Computed values

## Sr2MgRh4As3 (C222), Sn substituting for As (4-fold site), 1 in 9
MACE-MPA-0 (machine-learned potential) results
remark: doubtful
energy of substitution: 0.22 eV

## BeTi (Pm-3m), Cu substituting for Ti, 1 in 32
r2SCAN results
energy of substitution: 0.98 eV

## CaIrNiP2 (I-4m2), C substituting for P, 1 in 10
HSE06 results
energy of substitution: 2.14 eV

## GeMgRh<sub>4</sub>Zn<sub>2</sub> (P4/mmm, tetragonal), gold at the zinc position (Au<sub>Zn</sub>) (site 2 of 2), sublattice concentration 1/8
r2SCAN results
energy of substitution: 1.34 eV

## Mg<sub>5</sub>Zn (R32, rhombohedral), gallium at the zinc position (Ga<sub>Zn</sub>), sublattice concentration 1/8
r2SCAN+SOC results
remark: doubtful: it includes the strain energy of another functional's geometry
energy of substitution: -0.19 eV

## tilasite (AsCaFMgO<sub>4</sub>), antimony at the arsenic position (Sb<sub>As</sub>), sublattice concentration 1/4
r2SCAN results
energy of substitution: 1.23 eV

## CrN<sub>4</sub>V<sub>2</sub>W (P-6m2, hexagonal), oxygen at the nitrogen position (O<sub>N</sub>) (next to 3 V and 3 W), sublattice concentration 1/16
rMS-RPBEl results
remark: doubtful: it includes the strain energy of another functional's geometry
energy of substitution: -0.06 eV

## Ni<sub>2</sub>Si<sub>3</sub>Zr<sub>2</sub> (P2<sub>1</sub>/m, monoclinic), hafnium at the zirconium position (Hf<sub>Zr</sub>) (9-fold site), sublattice concentration 1/8
r2SCAN results
energy of substitution: 0.43 eV

## galena (PbS) (Fm-3m, cubic), rhodium at the lead position (Rh<sub>Pb</sub>), sublattice concentration 1/16
AM05 results
remark: doubtful: it includes the strain energy of another functional's geometry
energy of substitution: 2.39 eV

## C<sub>2</sub>Mg (P4<sub>2</sub>/mnm, tetragonal), cadmium at the magnesium position (Cd<sub>Mg</sub>), sublattice concentration 1/16
MS-PBEl results
energy of substitution: 2.23 eV

## FeAl6Si2 (P-62m), Ga substituting for Si, 1 in 6
LDA results
remark: doubtful: it includes the strain energy of another functional's geometry
energy of substitution: 0.03 eV

## AlHf<sub>3</sub>N (Cmcm, orthorhombic), ruthenium at the hafnium position (Ru<sub>Hf</sub>) (15-fold site), sublattice concentration 1/18
AM05 results
remark: doubtful: it includes the strain energy of another functional's geometry
energy of substitution: 1.60 eV

## In4GaAlSb6 (Pmm2), P substituting for Sb (site 1 of 6), 1 in 12
SCAN+rVV10 results
remark: doubtful: it includes the strain energy of another functional's geometry
energy of substitution: 0.46 eV

## NaO<sub>4</sub>Pt<sub>3</sub> (Pm-3n, cubic), carbon at the oxygen position (C<sub>O</sub>), sublattice concentration 1/16
r2SCAN results
energy of substitution: 2.63 eV

## TiAu4 (C2/m), In substituting for Au, 1 in 24
WC results
remark: doubtful: it includes the strain energy of another functional's geometry
energy of substitution: 0.65 eV

## Ga<sub>6</sub>Rh<sub>4</sub>Y (P-6m2, hexagonal), platinum at the rhodium position (Pt<sub>Rh</sub>) (9-fold site), sublattice concentration 1/12
r2SCAN results
energy of substitution: -0.33 eV